Calculated properties

compound  case  functional  remark  ¹⁷O quadrupole coupling C_Q (eQV_zz/h) [MHz]
low-density non-crystalline InGaZnO4 (mass density 5.53 g/cm³)  O atom (bonded to 3 In and 1 Zn at 2.00 to 2.49 Å), defect-free, melt-quenched sample 1  r2SCAN with semicore states  such values missed their lab check; a learned potential made the glass  -2.48